First-principles data

## MgV2O4 (I41/amd), Pt substituting for V, 1 in 8
BEEF-vdW results
remark: doubtful: it includes the strain energy of another functional's geometry
substitution energy: 6.0 eV

## bismoclite (BiOCl), neutral vacancy on the Cl sublattice, 24-atom cell, μi = μi(pure element)
rev-vdW-DF2 results
defect formation energy: 3.5 eV

## niobium vanadium carbide (NbVC) (C2/m, No. 12), neutral vanadium-on-Nb antisite defect, 36-atom supercell
HSEsol results
density of states within about 0.4 eV of the Fermi level: 0.337 states/eV per atom

## Ag3SeF2 (Immm, No. 71)
HISS results
density of states within about 0.4 eV of the Fermi level: 0.164 states/eV per atom

## intermetallic Co3PdNi6 (P21/m, No. 11)
N12 results
density of states within about 0.4 eV of the Fermi level: 1.281 states/eV per atom
spin polarisation near the Fermi level: -65.85 %
largest spin moment on one atom: 1.663 μB

## hollandite KCr4O8, neutral vacancy on the O sublattice (site 1 of 2), 26-atom supercell
r2SCAN+rVV10 results
density of states within about 0.4 eV of the Fermi level: 0.298 states/eV per atom
spin polarisation near the Fermi level: 100 %
net spin moment of the cell: 20 μB
largest spin moment on one atom: 2.254 μB

## V4N2PAs(11-20) slab (P-6m2, No. 187), slab thickness = 6.0 Å
PET-OMat-S (machine-learned potential) results
surface energy: 1.6 J/m2

## YSc2Hf3N6 (C2/m), (010) surface, 14.4 Å film
DFT-PBEsol results
density of states within about 0.2 eV of the Fermi level: 0.313 states/eV per atom